Computed values

According to r2SCAN+rVV10, cubic MgRh<sub>2</sub>As in Fm-3m, #225 has a crystal density of 8.92 g/cm³, a cohesive energy (E<sub>coh</sub>) of 4.56 eV atom⁻¹ and a density of states at the Fermi energy of 0.383 per eV per atom.
At the PBE level, orthorhombic SrTmCuTe<sub>3</sub> in Cmcm, #63 shows an enthalpy of formation of -1.18 eV atom⁻¹.
According to HSE06, KCdP7 in P321 has a calculated minimum direct energy gap of 2.77 eV.
According to r2SCAN+U, tetragonal NaYVO<sub>4</sub> in P-42<sub>1</sub>m, #113 has a magnetization M of 0.00 Bohr magnetons per atom.
At the r2SCAN+U+rVV10 level, Mn4NBr5 in P31m shows a largest local moment of 3.94 Bohr magnetons, a saturation magnetization of 0.00 T and an E(lowest non-FM order) − E(FM) of -112 meV per magnetic atom.
At the HSE06 level, Fr4SnPo2Se in Cmc21 shows a calculated minimum direct energy gap of 2.29 eV.
According to r2SCAN+rVV10, beta-Pd<sub>2</sub>As has an enthalpy of formation of -0.37 eV atom⁻¹.
At the r2SCAN level, orthorhombic ordered Ba<sub>0.5</sub>Sr<sub>0.5</sub>RuO<sub>3</sub> in Pmma, #51 shows an enthalpy of formation of -2.02 eV atom⁻¹.
At the r2SCAN level, triclinic TaTcO<sub>4</sub> in P-1, #2 shows a V/N of 11.2 Å³ per atom.
According to r2SCAN+rVV10, tetragonal CsPO<sub>2</sub>F<sub>2</sub> in I4<sub>1</sub>md, #109 has a magnetization M of 0.00 Bohr magnetons per atom.
At the rev-vdW-DF2 level, cubic TiSBr in F-43m, #216 (remark: the magnetic order is undecided) shows a largest local moment of 0.34 Bohr magnetons, a saturation magnetization of 0.00 T, an absolute spin polarisation at the Fermi level of 0.0 % and an E(lowest non-FM order) − E(FM) of -5 meV per magnetic atom.
At the HSE06 level, Li5TaS4Cl2 in Amm2 shows a calculated E<sub>gap</sub> of 3.37 eV.
At the r2SCAN+rVV10 level, monoclinic ordered CdAs<sub>0.5</sub>P<sub>1.5</sub> in Pc, #7 shows a crystal density of 4.51 g/cm³, a decomposition energy (negative if stable) of 20 meV per atom and a cohesive energy (E<sub>coh</sub>) of 2.87 eV atom⁻¹.
At the r2SCAN level, tetragonal Ba<sub>2</sub>LuCuO<sub>4</sub> in P4/mmm, #123 shows a magnetization M of 0.00 Bohr magnetons per atom.
According to r2SCAN, rhombohedral TiNbC<sub>2</sub> in R-3m, #166 has an incompressibility of 287 GPa.
At the r2SCAN level, orthorhombic LuCo<sub>2</sub>PH in Cmcm, #63 shows a shear modulus G of 93 GPa and a Young modulus of 238 GPa.
According to r2SCAN, tetragonal Ca<sub>2</sub>Cu<sub>6</sub>P<sub>5</sub> in I4/mmm, #139 has a crystal density of 5.26 g/cm³, a decomposition energy (negative if stable) of 1 meV per atom, a cohesive energy (E<sub>coh</sub>) of 3.97 eV atom⁻¹ and a density of states at the Fermi energy of 0.17 per eV per atom.
According to r2SCAN, CsLi2W3O9 in P6/mmm has an enthalpy of formation of -2.26 eV atom⁻¹.
At the PBE level, Tm2Mg3S5 in R-3m (remark: 4f levels left out) shows a calculated E<sub>gap</sub> of 0.00 eV.
At the PBEsol level, cubic Ti<sub>4</sub>H<sub>3</sub> in I-43d, #220 shows a crystal density of 4.34 g/cm³ and a density of states at the Fermi energy of 1.27 per eV per atom.
At the r2SCAN level, Hf3Mo2N3 in I4/mmm (no spin) shows a shear modulus G of 170 GPa and a Young modulus of 423 GPa.
At the r2SCAN level, monoclinic Na<sub>2</sub>Cu<sub>2</sub>RuO<sub>6</sub> in C2/m, #12 shows a crystal density of 4.92 g/cm³, a decomposition energy (negative if stable) of 58 meV per atom, a cohesive energy (E<sub>coh</sub>) of 4.18 eV atom⁻¹ and a density of states at the Fermi energy of 0.11 per eV per atom.
According to r2SCAN, monoclinic Ag<sub>2</sub>VO<sub>4</sub> in C2/m, #12 has an enthalpy of formation of -1.34 eV atom⁻¹.
At the r2SCAN+U level, orthorhombic Cs<sub>2</sub>NiO<sub>3</sub> in Cmcm, #63 shows a calculated minimum direct energy gap of 0.73 eV.